Calculated properties

Calculations on V on C's site in 4H-SiC [P63mc] (4H polytype, quasi-cubic (k) C site, neutral, 3 unpaired electrons, V relaxed off the site, like an interstitial beside a vacancy, averaged over directions) with r²SCAN + T-matrix and Boltzmann transport (remark: this method missed its lab check; leaves out scattering by the defect's spin or reorientation) yield a defect density required to reduce the lattice thermal conductivity by 10% at 300 K of 2.8e+18 per cm³ and a defect density required to reduce the lattice thermal conductivity by 50% at 300 K of 5e+19 per cm³.